Simulation summary

Crystal; Space group; Case; Method; Remark; Result; observed
Fr2Na3Br5 (010); C2/m; film thickness 4.7 Å; DFT (PBEsol); -; ionization energy 5.49 eV; -
MnCoCdSi; P4mm; -; DFT-LDA; -; magnetic moment 0.60 μB per atom; -
ordered MoS1.2Se0.8; Cm; two-dimensional (2D) nanosheet, number of layers: 1; HISS; -; ionization energy 6.26 eV; -
NiNbO4; I4_1md; -; r2SCAN meta-GGA; -; volume 10.6 Å³ per atom; -
Mg7In; P-6m2; -; PET-OMAD-S (machine-learned potential); -; formation energy -0.04 eV per atom; -
La2Zn4SnGe3; C222; Si substituting for Ge (4-fold site), 1 in 9; r2SCAN meta-GGA; doubtful: it includes the strain energy of another functional's geometry; substitution energy 0.31 eV; -
D03 Fe3Ni; -; -; r2SCAN meta-GGA; -; "density of states within about 0.4 eV of the Fermi level 0.735 states/eV per atom; spin polarisation near the Fermi level -62.04 %; largest spin moment on one atom 3.067 μB; orbital moment of the most magnetic element 0.048 μB"; -
TaMn2Si; Fm-3m; -; DFT (PBEsol); -; volume 12.2 Å³ per atom; -
Mg2Rh3Si; Cmmm; -; r2SCAN+SOC; -; density of states within about 0.4 eV of the Fermi level 0.220 states/eV per atom; -
YZrGe (100); P4/nmm; film thickness 4.1 Å; r2SCAN meta-GGA; -; density of states within about 0.2 eV of the Fermi level 1.644 states/eV per atom; -
Ir4CuGa3 (100); I4/mmm; film thickness 8.5 Å; DFT (PBEsol); -; density of states within about 0.2 eV of the Fermi level 0.589 states/eV per atom; -
ZnVO3 (010); Cmcm; film thickness 5.1 Å; r2SCAN+rVV10; -; ionization energy 5.54 eV; -
Sr2Ag3ZnAl4; C222; In replacing Ag (In_{Ag}) (4-fold site), substitution level 1/9; AM05; -; density of states within about 0.4 eV of the Fermi level 0.452 states/eV per atom; -
MgZrN2; -; (001)-oriented film, thickness ≈ 11 Å, indexed as {11-20} in the underlying hexagonal cell, Cd substituted for the outermost Mg; rev-vdW-DF2; -; electron affinity 2.93 eV; -
Zr5Pb3O; P6_3/mcm; Cl replacing O (Cl_{O}), substitution level 1/4; HSE03; -; density of states within about 0.4 eV of the Fermi level 0.455 states/eV per atom; -
MgFe6Ge4 (10-11); R-3m; film thickness 12.6 Å; r2SCAN meta-GGA; -; "density of states within about 0.2 eV of the Fermi level 0.456 states/eV per atom; spin polarisation near the Fermi level -11.29 %; largest spin moment on one atom 2.900 μB"; -
perovskite CaFeO3; Pnma; neutral H interstitial (H_{i}), 40-atom supercell; r2SCAN meta-GGA; -; "net spin moment of the cell 31.87 μB; largest spin moment on one atom 3.490 μB"; -
K2NaLi3Ni2O4; C222; -; PET-OMat-S (machine-learned potential); doubtful: the cell and its end members may not have kept one structure; energy of mixing from KNa2NiO2 and KLi2NiO2 in the I4/mmm structure 13.85 meV/atom; -
W2Mo2GeSi7; P4mm; neutral Mo-site vacancy (V_{Mo}) (next to 10 Si), 48-atom supercell; DFT (PBEsol); -; density of states within about 0.4 eV of the Fermi level 0.172 states/eV per atom; -
SrCO3 (110); Ama2; film thickness 10.7 Å; r2SCAN meta-GGA; -; calculated band gap 5.01 eV; -
NbMo4 (010); Fmmm; film thickness 6.7 Å; DFT (PBEsol); -; surface energy 3.07 J/m²; -
SrTiO3 (11-20); R-3; film thickness 8.0 Å; HSE06 hybrid DFT; -; surface energy 0.58 J/m²; -
tetragonal Pb3O4; -; -; HSE06 hybrid DFT; -; "calculated widest gap near the Fermi level 2.080 eV; calculated gap between filled and empty levels 2.080 eV"; band gap = 2.25 eV (red lead)
YZrP2 (11-20); R-3m; film thickness 13.3 Å; r2SCAN+SOC; doubtful: it includes the strain energy of another functional's geometry; surface energy 1.60 J/m²; -